Compound  Space group  System  Theory  Remark  Result
near-interface regular Si-Si bond in Si4O5N2 on Si(001)  -  1.0 Å into the Si from interface 1, total charge 0, reaction: Si-Si + H2O → Si-OH + H-Si  HISS  one path at one site in one model; not checked against measurements  ΔE‡ (forward) 2.32 eV; activation energy for the reverse reaction, Ea,r 2.07 eV; energy difference between final and initial states, E_f − Ei 0.25 eV
tetragonal (P42/nmc) ZrO2 with Se on 1.56% of the anion sites  -  stress-free, Zr32O63Se cell  r2SCAN+rVV10  not checked against measurements; the tetragonal cell is distorted, and is tetragonal only on average; the cell is held, and may deform if free  mean electronic dielectric constant 5.17
exchange reaction MoF6(g) + AlH(CH3)2(g) → MoHF5(g) + Al(CH3)2F(g)  -  -  ωB97M-V//ωB97X-D3(BJ)  -  Eckart tunnelling correction κ for the highest-energy TS at 100 °C 1; Eckart tunnelling correction κ for the highest-energy TS at 200 °C 1; Eckart tunnelling correction κ for the highest-energy TS at 300 °C 1; Eckart tunnelling correction κ for the highest-energy TS at 400 °C 1
fcc Rh(111)/N-terminated NaCl-type TiN(111) (15 atomic layers)/fcc Rh(111) stack  -  listed from the bottom up, matched at 9:7:9 surface cells, strained by up to 1.2%, each crystal's close-packed rows turned from the last one's by 19° then 19°, the two leads twinned  PBEsol + Landauer transport  the same calculation in r2SCAN missed its lab check on sharp joins of pure metals; an idealized interface  area-normalized resistance 2.22 fΩ m²; R̄ 82.9 %; conductance per area from the Landauer formula 0.3734 ×10¹⁵ S/m²
the gas-phase reaction SO2Cl2 → SOCl2 + O  -  -  PBE0-D3(BJ)  not checked against measurements  ΔH_diss(298 K) of the bond 390.9 kJ/mol; reaction entropy at 298 K and 1 bar 157 J/(mol K)
amorphous In-Ga-Zn oxide (In:Ga:Zn = 3:1:2)  -  O atom (bonded to 3 In; 3.97 Å from the defect) at interstitial H (charge -1; as H on metal; nearest metals In at 1.8 Å, In at 2.0 Å, In at 2.8 Å, In at 3.0 Å and In at 3.4 Å)  LAK on r2SCAN geometries  such values missed their lab check; a learned potential made the glass; usually not the lowest form at this charge; includes a lasting rearrangement of the glass  electric quadrupole coupling constant C_Q of the O-17 nucleus 5.28 MHz
pristine (001) facet of C54-type TiSi2  -  surface Ti atom (bonded to 7 Si, and to C of the adsorbate; level with the adsorbate-free surface's top heavy atom) beside intact adsorbed SiMe3(NHSiMe3), coverage 0.64 per nm²  r2SCAN ΔSCF on r2SCAN+rVV10 geometries  its lab check passed, but had no case like this; the thin slab distorts; the surface is metastable, as it has a lower form; its calibration, in a metal, may not carry over; a bond of the surface opens  binding energy of the Ti 2p3/2 photoemission line (zero at the Fermi level, calibrated using one measured line) 453.92 eV
Zr(OiPr)4 adsorbed on hydroxylated α-Al2O3(0001), with 15.3 bridging OH per nm²  -  coverage 0.73 per nm², intact  r2SCAN+rVV10  not checked against measurements; counts from the monomer, though the vapour can be largely dimers  adsorption energy E_ads (negative = exothermic) -2.10 eV
the reaction CH3NH* → CH2NH* + H* on Si-terminated CoSi2(111)  -  -  RPBE//rev-vdW-DF2  -  transition-state energy relative to the adsorbed reactant 1.42 eV
amorphous HfO2 with 6.7 OH per 100 Å² of surface  -  (cyclopentadienyl)tris(dimethylamido)hafnium adsorbed on a full inhibitor layer of aniline (bound by aniline + OH* → C6H6N* + H2O; 4.2 per nm²), less one molecule per cell,, 1.19 nm² cell  HSE06-D3(BJ)//r2SCAN+rVV10  not checked against measurements; one patch of a glass that a learned potential made  molecular ΔE_ads (negative for binding) -0.90 eV
amorphous oxide with a metal composition of In:Ga:Zn = 1:2:1  -  In atom (bonded to 6 O; 3.46 Å from the defect) at interstitial H (charge +1; as a hydroxyl; nearest metals Zn at 2.5 Å, Zn at 2.5 Å, Zn at 2.5 Å, Ga at 3.2 Å and Ga at 3.2 Å)  LAK on r2SCAN geometries  such values missed their lab check, which had only other elements; a learned potential made the glass  ¹¹⁵In NMR quadrupolar coupling parameter C_Q -205 MHz
amorphous In-Ga-Zn oxide (In:Ga:Zn = 2:1:1)  -  O atom (bonded to 3 In and 1 Ga; 3.43 Å from the defect) at interstitial H (charge +1; as a hydroxyl; nearest metals In at 2.5 Å, Ga at 2.7 Å, In at 2.7 Å, In at 2.8 Å and In at 3.1 Å)  r2SCAN meta-GGA  such values missed their lab check; a learned potential made the glass  electric quadrupole coupling constant C_Q of the O-17 nucleus -2.63 MHz; EFG asymmetry parameter η 0.82
wurtzite GaN  P63mc  F on N's site next to a vacancy of Ga, charge +1, spin 1, about Cs symmetry, nucleus: Ga with 4 N at 1.92 to 1.95 Å, 1.92 Å from the atom with the most spin, mean of 2 alike  r2SCAN on HSE06 geometries  the ground state is unsure; the isotropic part lacks core polarization; in a test radical the isotropic part was over 25% off the all-electron value  isotropic hf interaction constant a of ⁶⁹Ga -52.7 MHz; axial hyperfine coupling constant b of ⁶⁹Ga (with A∥ = a + 2b) -0.40 MHz
the reaction SiHI2* → SiI2* + H* on Si-terminated MnP-type RhSi(011) (axes b < a < c)  -  -  rev-vdW-DF2  not checked against measurements  ΔE_rxn (species adsorbed separately) -0.20 eV
gas-phase reaction Rh(MeCp)(chd) → Rh(chd) + MeCp  -  chd: 1,3-cyclohexadiene  ωB97M(2)//PBE0-D3(BJ)  not checked against measurements; far from the other functionals; a structure keeps a stray imaginary mode  ΔrH(298 K) 486.3 kJ/mol
Ru6/Ru(0001)  -  lowest form found, unreacted with the surface  RPBE  the same calculation in r2SCAN+rVV10 missed its lab check  Eb = [n E_adatom/slab − E_cluster/slab − (n − 1) E_slab]/n 0.48 eV; dissociation energy for loss of one atom as an isolated adatom 0.82 eV; energy per atom above the bulk-metal reference 0.71 eV; binding energy per atom relative to free atoms (positive = bound) 5.27 eV; energy to split into supported clusters of 3 and 3 atoms 1.09 eV
gas-phase dissociative ionization e⁻ + Ir(Me-amd) → Ir + Me-amd⁺ (rearranged) + 2 e⁻  -  Me-amd: N,N'-dimethylacetamidinato  B2GP-PLYP-D3(BJ)//ωB97X-D3(BJ)  not checked against measurements; includes a large, rough spin-orbit shift  thermochemical threshold Eth(0 K) 11.38 eV
CuAl  C2/m  jump of one host Cu atom into a neighboring Cu vacancy, 2.54 Å jump with fractional vector 0.26, 0, 0.24, from the 2a Cu site to the 4i Cu site whose nearest neighbor is Al at 2.38 Å, cell with β = 125°  PBEsol + a wind-force scattering model  the same calculation in r2SCAN missed its lab check  electron-wind coefficient K = Z*_wind ρ for current along the jump (negative for a push along the electron flow) -91 micro-ohm cm
Si(100)-(2×1) passivated with one H per dimer atom (two per dimer)  -  etch step (*Si)Si(OH)3 + H2O(g) + NH3(g) → *SiH + NH3(g) + Si(OH)4(g) (H2O breaking the last Si-Si back bond, with NH3 as the proton's relay; once the site has reacted with 2 H2O), 1.18 nm² cell  r2SCAN+rVV10  -  zero-point energy correction to the activation barrier, relative to the adsorbed state -0.02 eV; ZPVE correction to the saddle-point energy relative to isolated reactants 0.17 eV; zero-point correction to the co-adsorption energy of both molecules before reaction 0.19 eV; zero-point energy correction to the reaction energy, from separated reactants to separated products -0.01 eV
chlorine transfer from adsorbed SiCl3N(C(CH3)(NCH3))(CH3) to the Co/Si-terminated CoSi(100) surface leaving adsorbed SiCl2N(C(CH3)(NCH3))(CH3)  -  -  r2SCAN+rVV10//rev-vdW-DF2  the same calculation in rev-vdW-DF2 missed its lab check; DFT didn't follow the whole path; the slab's lower magnetic state isn't used  Ea,app (from the gas-phase reactant) -1.27 eV
gas-phase dissociative ionization e⁻ + InF3(thf) → InF3 + THF⁺ + 2 e⁻  -  thf: tetrahydrofuran  r2SCAN-D4//ωB97X-D3(BJ)  not checked against measurements  thermochemical threshold Eth(0 K) 10.25 eV
4H-SiC  -  O_C–P_C complex, in its lowest form at each charge  r2SCAN meta-GGA  the pair may not be bound; not checked against measurements  relaxation volume in charge state +3 with the Fermi level at the valence band maximum 11.8 Å³; relaxation volume in charge state +3 with the Fermi level at the conduction band minimum 12.9 Å³; biaxial strain coefficient of the formation energy ((001) plane, tensile strain positive) in charge state +3, Fermi energy at the valence-band maximum -452 meV/%; strain derivative of the defect formation energy for uniaxial stress along [100] (tensile strain positive), charge state +3, EF at the VBM, minimum over defect orientations -198 meV/%; max ∂E_form/∂ε for [100] uniaxial stress, tension positive, maximum taken over orientations, charge state q = +3, εF = VBM -147 meV/%
parallel-stacked bilayer MoSe2 in AbA BcB registry  -  under a vertical pressure of 2 GPa, sites lettered from the bottom, anions in capitals  optB86b-vdW  not checked against measurements  computed energy gap 1.02 eV
dangling bond of a carbon antisite (top-layer silicon site, bonded to three carbon atoms) near the polar-face 4H-SiC–SiO2 interface of model 4  -  0.9 Å into the 4H-SiC from interface 1, the Si face, (0001), of 4H-SiC against SiO2, total charge 0, reaction: C• + HCl → C-Cl + H  HISS  one path at one site in one model; not checked against measurements  ΔE‡ (forward) 1.51 eV; activation energy for the reverse reaction, Ea,r 0.33 eV; energy difference between final and initial states, E_f − Ei 1.18 eV